DFT results

## TiAl [No. 38]
rSCAN results
remark: doubtful: it includes the strain energy of another functional's geometry
alloy formation energy referenced to the P63/mmc phases of titanium and aluminum: -321.2 meV/atom